First-principles data

| Crystal | System | Theory | Result |
|---|---|---|---|
| polar orthorhombic (Pca21) ZrO2 with Sr on 3.12% of the cation sites and compensating vacancies on 1.56% of the O sites | (111) film, biaxial strain ε = +2%, one quasi-random cation arrangement in a Zr31SrO63 cell | r2SCAN+rVV10 | Q_Bader(Sr), mean 1.60 e; Q_Bader(Zr), mean 2.69 e; Q_Bader(O), mean -1.35 e |
| polar orthorhombic (Pca21) ZrO2 with Sr on 6.25% of the cation sites and compensating vacancies on 3.12% of the O sites | (111) film, biaxial strain ε = 0%, one quasi-random cation arrangement in a Zr30Sr2O62 cell | r2SCAN+rVV10 | Q_Bader(Sr), mean 1.60 e; Q_Bader(Zr), mean 2.68 e; Q_Bader(O), mean -1.35 e |
| polar orthorhombic (Pca21) Hf0.5Zr0.5O2 with Sr on 3.12% of the cation sites and compensating vacancies on 1.56% of the O sites | (001) film, biaxial strain ε = -2%, one quasi-random cation arrangement in a Zr16Hf15SrO63 cell | r2SCAN+rVV10 | Q_Bader(Sr), mean 1.58 e; Q_Bader(Hf), mean 2.72 e; Q_Bader(Zr), mean 2.68 e; Q_Bader(O), mean -1.35 e |